| Crystal | Space group | Case | Method | Remark | Result |
|---|---|---|---|---|---|
| cubic cesium lithium indium chloride (Cs2LiInCl6) | Fm-3m | point defect O_Cl, 8.33% O | HSE06@PBE | - | calculated gap between filled and empty levels 2.614 eV; net spin moment of the cell 1 μB; largest spin moment on one atom 0.491 μB |
| trigonal copper bismuth lanthanum selenide (CuBi2LaSe5) | P3m1 | point defect Cl_Se (site 5 of 5), 1 in 20 | PBE+D3(BJ) | doubtful: the moment doesn't fit the electron count, so bands are partly filled on this k-mesh | calculated gap between filled and empty levels 0.000 eV |
| hexagonal potassium molybdenum selenide (KMo3Se3) | P63/m | point defect Cl_Se, 1 in 12 | r2SCAN | - | calculated gap between filled and empty levels 0.000 eV |
| Al5GaNP2As3 | Cm | - | LDA | - | calculated gap between filled and empty levels 0.049 eV |
| orthorhombic ordered Cd0.25Hg0.75Te | Pmm2 | point defect Ga_Hg (site 1 of 4), 1 in 12 | r2SCAN | - | calculated gap between filled and empty levels 0.000 eV |
| HfSSe | P-3m1 | Zr substituting for Hf (next to 6 S), 1 in 8 | PBE+D3(BJ) | - | calculated gap between filled and empty levels 0.130 eV |
| ScNbSi2 | Pmn21 | under -2.4% of biaxial strain in the (010) plane (on the ordered crystal's own axes) | LDA | - | calculated gap between filled and empty levels 0.000 eV |
| KLi4NbO5 | P-1 | neutral O vacancy (site 4 of 5), 44-atom cell | HSE06 | - | calculated gap between filled and empty levels 2.740 eV |
| trigonal titanium tin sulfide (TiSnS4) | P-3m1 | - | PBEsol | - | calculated gap between filled and empty levels 0.187 eV |
| cubic barium silver antimonide (Ba2AgSb) | Fm-3m | point defect Pb_Sb, 1 in 8 | PBEsol | - | calculated gap between filled and empty levels 0.000 eV |
| trigonal HfSnS2Se2 | P3m1 | point defect Bi_Sn, 1 in 4 | PBE | doubtful: the moment doesn't fit the electron count, so bands are partly filled on this k-mesh | calculated gap between filled and empty levels 0.000 eV |
| Na4FeO4 | P-1 | Mg substituting for Na (site 3 of 4), 12.5% Mg | LDA | - | calculated gap between filled and empty levels 0.191 eV |
| trigonal ordered HfS0.4Se1.6 | P3m1 | point defect Sb_Se (site 2 of 8), 4.17% Sb | RPBE | - | calculated gap between filled and empty levels 0.000 eV |
| monoclinic Ge5Si | Cm | under +1% of biaxial strain in the (001) plane | GFN1-xTB (tight binding) | - | calculated gap between filled and empty levels 0.123 eV |
| Al2PAs | P-4m2 | neutral As vacancy (site 2 of 2), 24-atom cell | PBEsol | - | calculated gap between filled and empty levels 0.000 eV |
| chalcopyrite MgSiN2 | I-42d | point defect Si_N⁰, 32-atom cell | LDA | - | calculated gap between filled and empty levels 0.000 eV |
| monoclinic Te | C2 | under +1.5% of biaxial strain in the (11-20) plane | PBE+D3(BJ) | - | calculated gap between filled and empty levels 0.094 eV |
| monoclinic ordered Sn0.2Si0.3Ge0.5 | Cm | point defect P_Ge (site 2 of 5), 1 in 15 | PBEsol | - | calculated gap between filled and empty levels 0.000 eV |
| orthorhombic sodium cadmium antimonide (NaCdSb) | Pnma | point defect Te_Sb, 25% Te | WC | - | calculated gap between filled and empty levels 0.000 eV |
| triclinic ordered InP0.4As0.2Sb0.4 | P1 | point defect V_Sb⁰ (site 1 of 2), 30-atom cell | r2SCAN | - | calculated gap between filled and empty levels 0.000 eV |
| trigonal GeSi2 | P3m1 | point defect P_Si (next to 4 Si), 1 in 16 | LDA | doubtful: the moment doesn't fit the electron count, so bands are partly filled on this k-mesh | calculated gap between filled and empty levels 0.000 eV |
| ZrSn2S5Se | P3m1 | As substituting for S (site 2 of 5), 20% As | PW91 | - | calculated gap between filled and empty levels 0.000 eV |
| trigonal In6PAs3Sb2 | P3m1 | point defect Cd_In (site 1 of 6), 1 in 18 | PBE | doubtful: the moment doesn't fit the electron count, so bands are partly filled on this k-mesh | calculated gap between filled and empty levels 0.000 eV |
| trigonal Al3PAs2 | P3m1 | point defect P_Al⁰ (next to 1 As and 3 P), under +1.2% of biaxial strain in the (0001) plane ({111} on the underlying cubic axes), 24-atom cell | LAK | - | calculated gap between filled and empty levels 0.092 eV |